DFT results

crystal, space group, system, theory, result
tetragonal intermetallic HfIr5Al4, P4/mmm, "ε_[001] = +0.75%, uniaxial", HSE06 hybrid DFT, density of states within about 0.2 eV of the Fermi level 0.121 states/eV per atom
monoclinic intermetallic AuInSn, C2/m, -, PET-OMat-S (machine-learned potential), volume 26 Å³ per atom
Ni2AuIn2, P3m1, at 4 GPa, HSE06 hybrid DFT, density of states within about 0.2 eV of the Fermi level 0.344 states/eV per atom
orthorhombic intermetallic RhIn3, Pnma, at a pressure of 4 GPa, OFR2, calculated band gap 0.0 eV